Computed values

When CuAl5 (space group P2/m, #10) is calculated with WC, the volume is 15.3 Å³ per atom.

When TaW3Mo4 (space group Pmmm, #47) (-0.75% biaxial strain parallel to (100)) is calculated with r2SCAN, the lowest optical phonon at the zone centre (negative if imaginary) is 100.8 cm⁻¹.

When BaNa2Y (space group P4/mmm, #123) (lattice fixed to that of BaCa2Y) is calculated with HSE06, the density of states within about 0.2 eV of the Fermi level is 1.362 states/eV per atom and the mean Fermi velocity is 2.196 10⁵ m/s.

We ran MACE-MPA-0 (machine-learned potential) on Hg4MgSe4Te (space group Imm2) and found that its energy of formation is -0.37 eV per atom.